Simulation summary

We ran r²SCAN ΔSCF on r²SCAN+rVV10 geometries on a surface Ta atom (bonded to 5 N, and to S of the adsorbate; 0.6 Å below the adsorbate-free surface's top heavy atom; one of 2 alike) beside reacted H2S (split into SH (on Ta) and H (on Ta)) on structurally distorted (100)-oriented cubic TaN with a bare surface (coverage 0.65 per nm²) (remark: its lab check passed, but had no case like this; the thin slab distorts; the surface is metastable, as it has a lower form; the slab is probably too thin, so it may be 0.4 eV off; other products may be lower) and found that its binding energy offset of the tantalum 4f7/2 photoemission peak from the substrate's own peak is -0.27 eV, its Ta 4f7/2 BE shift from the substrate line (initial-state part only) is -0.38 eV and its Ta 4f7/2 XPS shift due to final-state effects, measured from the substrate's own peak is 0.11 eV.